At the r²SCAN level, NiPd3Pt12 (space group P4/mmm) shows an unsigned on-site spin magnetic moment (Ni, w/ SOC) of 1.05 μ_B, an unsigned on-site spin magnetic moment (Pd, w/ SOC) of 0.09 μ_B and a total spin magnetic moment with spin-orbit coupling of 2.46 μB per formula unit.